Calculated properties

compound	symmetry	system	functional	remark	result
cubic AlMo3	Pm-3n	solute Mg atoms, chemical-potential range limited by precipitation of the pure elements or by vacancies forming spontaneously, without other compounds as competing phases	RPBE on r2SCAN geometries	the same calculation in r2SCAN missed its lab check; this route is in doubt	equilibrium activation energy for diffusion by the Mo vacancy mechanism, relative to its most stable site (Mo-rich limit) 6.49 eV; activation energy for Mo-vacancy-mediated diffusion at equilibrium under Al-rich conditions, referenced to the most stable site 5.31 eV
MoP	P-6m2	dissolved Ga, rich limits set by the pure elements or spontaneous vacancies, ignoring other compounds	r²SCAN	this method missed its lab check; this route is in doubt	equilibrium activation energy for diffusion by the Mo vacancy mechanism, relative to its most stable site (Mo-rich limit) 9.06 eV; activation energy for Mo-vacancy-mediated diffusion at equilibrium under P-rich conditions, referenced to the most stable site 4.82 eV